PBEsol gives LiNbCoAl (F-43m) (-1.6% uniaxial strain along [110]) a median photon energy hν for optical transitions of 2.160 eV, a strain energy of 2.738 meV/atom and an axial stress under uniaxial loading (tensile positive) of -4.186 GPa.